Calculated properties

| crystal | case | theory | remark | result |
|---|---|---|---|---|
| HCOOH* → HCOO* + H* on Ru(10-15) precovered with 1.2 dmbd nm⁻² | 1.69 nm² cell, dmbd: 2,3-dimethylbutadiene | harmonic transition-state theory on rev-vdW-DF2 | this method missed its lab check on clean surfaces' barriers | log10 of the reverse rate coefficient in s⁻¹ per surface site at 300 °C, for unit coverages of the reacting species -1.2 |
| reaction H2* → 2 H* on Cl-precovered (6.9 nm⁻²), Ni/Si-terminated NiSi(111) | slab cell with a surface area of 1.16 nm² | harmonic transition-state theory on r2SCAN+rVV10//rev-vdW-DF2 | the same calculation in rev-vdW-DF2 missed its lab check on clean surfaces' barriers; the layer rearranges into a higher form than its reference, and a lower one may exist; DFT didn't follow the whole path | log10 of the reverse rate coefficient in s⁻¹ per surface site at 300 °C, for unit coverages of the reacting species 9.0 |
| HCOOH* → HCO* + OH* on Mo(321) precovered with 5.4 I atoms/nm² | slab cell with a surface area of 1.11 nm² | harmonic transition-state theory on RPBE//rev-vdW-DF2 | the layer rearranges into a higher form than its reference, and a lower one may exist | log10 of the reverse rate coefficient in s⁻¹ per surface site at 300 °C, for unit coverages of the reacting species -4.8 |
| reaction Si3H8* → SiH3SiHSiH3* + H* on Si-terminated IrSi(011) (axes b < a < c) precovered with 2.5 CH2CHCH2 per nm² | slab cell with a surface area of 1.57 nm² | harmonic transition-state theory on RPBE//rev-vdW-DF2 | the layer rearranges into a higher form than its reference, and a lower one may exist; an adsorbate has partly split | log10 of the reverse rate coefficient in s⁻¹ per surface site at 300 °C, for unit coverages of the reacting species -6.8 |
| SiHCl3* → SiHCl2* + Cl*, Co/Si-terminated CoSi(100), 3.2 Me-amd nm⁻² precoverage | 1.56 nm² cell, Me-amd: N,N'-dimethylacetamidinate | harmonic transition-state theory on RPBE//rev-vdW-DF2 | the layer rearranges into a lower form than its reference; the layer has a lower arrangement that the search missed; the barrier may be too low, as DFT didn't follow the whole path | log10 of the reverse rate coefficient in s⁻¹ per surface site at 300 °C, for unit coverages of the reacting species 13.1 |
| *Si3H8 + *F → *SiH3SiH2SiH2 + *HF on MoSi2(10-11) (hexagonal, Si-terminated) | - | harmonic transition-state theory on optB88-vdW//rev-vdW-DF2 | the same calculation in rev-vdW-DF2 missed its lab check on barriers; a bond is so stretched that an adsorbate may be little more than its pieces; the surface itself rearranges | log10 of the reverse rate coefficient in s⁻¹ per surface site at 300 °C, for unit coverages of the reacting species 3.1 |
| bond cleavage in SiI3N(CH3)2* yielding N(CH3)2* and SiI3* on the Sc/Si-terminated (010) facet of ScSi (axes chosen so that c < a < b) | - | harmonic transition-state theory on rev-vdW-DF2 | this method missed its lab check on barriers; it probably has a faster way to split; only an estimate, as no saddle converged; a reactant or product has no intact minimum | log10 of the reverse rate coefficient in s⁻¹ per surface site at 300 °C, for unit coverages of the reacting species -9.6 |
| reaction IrCp(CO)2* → Ir(cyclo[CCHCHCHCH])(CO)2* + H* on Al/Ir-terminated IrAl(110) | - | harmonic transition-state theory on RPBE//rev-vdW-DF2 | an adsorbate's ring lies on the surface, and has nearly left its metal | log10 of the reverse rate coefficient in s⁻¹ per surface site at 300 °C, for unit coverages of the reacting species 3.3 |
| the reaction CH2C(CH)NH2* → CH2C(CH)NH* + H* on Al/Cu-terminated θ-CuAl2(101) | - | harmonic transition-state theory on RPBE//rev-vdW-DF2 | a pose that displaces a surface atom is lower | log10 of the reverse rate coefficient in s⁻¹ per surface site at 300 °C, for unit coverages of the reacting species 2.0 |
| reaction TaH2Cp2* → TaH2(Cp)* + (Cp)* on N-terminated ε-TaN(10-11) | - | harmonic transition-state theory on r2SCAN+rVV10//rev-vdW-DF2 | the same calculation in rev-vdW-DF2 missed its lab check on barriers | log10 of the reverse rate coefficient in s⁻¹ per surface site at 300 °C, for unit coverages of the reacting species -3.2 |
| F-transfer step from adsorbed Al(CH3)3F to the Pt(111) surface, Al(CH3)3F* → Al(CH3)3* + F* | - | harmonic transition-state theory on rev-vdW-DF2 | this method missed its lab check on barriers; a bond is so stretched that an adsorbate may be little more than its pieces; a lower minimum than the products' lies just after the saddle | log10 of the reverse rate coefficient in s⁻¹ per surface site at 300 °C, for unit coverages of the reacting species 12.2 |
| reaction Al(CH3)3* → Al(CH3)2* + CH3* on Al/Ni-terminated NiAl(110) precovered with 2.4 dmap per nm² | 1.64 nm² cell, dmap: 1-dimethylamino-2-propoxide | harmonic transition-state theory on RPBE//rev-vdW-DF2 | the layer rearranges into a higher form than its reference, and a lower one may exist; the layer rearranges into a lower form than its reference; the layer has a lower arrangement that the search missed; the saddle has no imaginary mode on a rigid slab | log10 of the reverse rate coefficient in s⁻¹ per surface site at 300 °C, for unit coverages of the reacting species 4.4 |
| reaction N2O* → NO* + N* on Ir(111) precovered with 1.9 hfac per nm² | 1.61 nm² cell, hfac: hexafluoroacetylacetonate | harmonic transition-state theory on RPBE//rev-vdW-DF2 | the barrier may be far too high, as the top wasn't joined to the reactant; no saddle, as the path falls straight to the products | log10 of the reverse rate coefficient in s⁻¹ per surface site at 300 °C, for unit coverages of the reacting species 0.1; log₁₀ of the reaction probability per gas-surface collision at 300 °C, without blocking by the layer -11.9 |
| reaction Co(tmeda)Cl2* → CoCl2* + tmeda* on Si-terminated CoSi2(111) | tmeda: tetramethylethylenediamine | harmonic transition-state theory on r2SCAN+rVV10//rev-vdW-DF2 | the same calculation in rev-vdW-DF2 missed its lab check on barriers; a lower minimum than the products' lies just after the saddle | log10 of the reverse rate coefficient in s⁻¹ per surface site at 300 °C, for unit coverages of the reacting species 4.7 |
| the reaction SiClF3* → SiF3* + Cl* on Si-terminated tetragonal WSi2(112) precovered with 9.6 F per nm² | 1.24 nm² cell | harmonic transition-state theory on optB88-vdW//rev-vdW-DF2 | the same calculation in rev-vdW-DF2 missed its lab check on clean surfaces' barriers; the surface itself rearranges; the layer rearranges into a higher form than its reference, and a lower one may exist; an adsorbed state may be short-lived; the barrier may be too high, as the path starts above the reactants' lowest state; may include a further rebuilding of the surface | log10 of the reverse rate coefficient in s⁻¹ per surface site at 300 °C, for unit coverages of the reacting species -4.0 |